Simulation summary

Hf6C3N2O in P-1, neutral N vacancy, 36-atom cell, from the pure elements | r2SCAN meta-GGA (remark: doubtful) | formation energy 3.59 eV
Ga2SiS in I-42d, (110) surface, 9.8 Å film | BEEF-vdW | electron affinity (EA) 4.38 eV
cubic TaFeCo₄ in F4̄3m, #216, neutral Fe antisite on the Co site, 24-site supercell | r2SCAN meta-GGA | N(E) within ~0.4 eV of E_F 0.985 states/eV per atom | electron spin polarization in an energy window around E_F -55.27 % | total magnetization of the cell 35.37 μB | largest local magnetic moment (spin contribution) 2.995 μB
Hf₃Al₂, thin film exposing the (100) face, around 11 Å in thickness | GGA-PBEsol | N(E) within ~0.2 eV of E_F 1.121 states/eV per atom
(101̄0)-oriented hexagonal Zr₆ZnSb₂ surface in P6̄2m, #189, 19.8 Å thick film | DFT-LDA | work function 4.00 eV
tetragonal CaRh₂Ge₂ in I4/mmm, #139, neutral vacancy on the Ge sublattice, 25-atom cell, chemical potentials of the pure elements | GGA-PBEsol | formation energy 3.21 eV
tetragonal Ba₂AsH in P4/nmm, #129 | mBJ | electron band mass 0.51 m_0
monoclinic Ba₂SnGeO₆ in P2₁, #4 | r2SCAN meta-GGA | volume per atom 17.8 Å³ per atom
Ga2SSe2 in Cm, (010) surface, 11.3 Å film | HSE12s | calculated electronic band gap 2.79 eV
PbTaNbV2O11 in R3m | rSCAN (remark: doubtful: it includes the strain energy of another functional's geometry) | formation enthalpy -2.66 eV atom⁻¹
tetragonal NaMoIn₂F₆ in P4/mmm, #123 | PET-OMat-S (machine-learned potential) | volume per atom 17.1 Å³ per atom
trigonal Mn₂SnF₆ in P3̄1m, #162 | r2SCAN meta-GGA (remark: doubtful: two programs disagree under PBEsol) | hole conductivity effective mass (directional harmonic mean) 2.599 m_0